Calculated properties

formula & symmetry & system & method & remark & density of states within about 0.4 eV of the Fermi level [states/eV per atom] \\
\hline
Ba$_4$Cu$_3$O$_6$Se & Im$\bar{3}$m & point defect V$_\text{Cu}$ (q = 0), supercell size: 28 atoms & PBEsol & doubtful: the average over energy may be far from the value at the Fermi level itself, and can even change the other way & 0.465 \\
Mg$_2$ScSn & P4/mmm & point defect In$_\text{Sn}$, substitution level 1/8 & r2SCAN & - & 0.357 \\